At the r²SCAN level, the (100) face of LiRu₇N in Cmc2₁ shows a work function φ of 1.6 eV.

According to a thermal average over PBEsol's bands (fitted to HSE06's), MgZn₂O₃ in Immm (carriers: electrons) has a m*_cond (electrons, HSE06 bands) of 0.277 m0.